Computed values

Crystal	System	Method	Remark	Result
reaction MoCp2Cl2* → MoCp2Cl* + Cl* on Mo(110) precovered with 5.7 CH3 per nm²	simulation cell of 1.75 nm² in the surface plane	r2SCAN+rVV10//rev-vdW-DF2	the same calculation in rev-vdW-DF2 missed its lab check on clean surfaces' barriers; an adsorbed state may be short-lived	forward activation barrier from the adsorbed reactant 0.53 eV
CH3OH(ads) → CH3(ads) + OH(ads) on Mo5Si3(110) with Si termination	-	r2SCAN+rVV10//rev-vdW-DF2	the same calculation in rev-vdW-DF2 missed its lab check; a structure isn't fully relaxed	forward activation barrier from the adsorbed reactant 0.90 eV; ETS − E(gas-phase reactant) 0.12 eV
elementary step CH3CH(CH3)OH* → CH3C(CH3)OH* + H* on Ir(111) precovered with 1.9 cyclopentadienyl groups per nm²	simulation cell of 1.61 nm² in the surface plane	optB88-vdW//rev-vdW-DF2	the same calculation in rev-vdW-DF2 missed its lab check on clean surfaces' barriers; the layer has a lower arrangement that the search missed	forward activation barrier from the adsorbed reactant 0.86 eV
dissociation of adsorbed RhH(CO)4 into adsorbed Rh(CO)4 and H on CO-precovered Rh(111) (7.9 CO per nm²)	simulation cell of 1.01 nm² in the surface plane	rev-vdW-DF2	this method missed its lab check on clean surfaces' barriers; a bond is so stretched that an adsorbate may be little more than its pieces; a ligand is bound by another atom than usual; a pose with a barely broken bond is lower; an adsorbed state may be short-lived; only an estimate, as no saddle converged	forward activation barrier from the adsorbed reactant 0.16 eV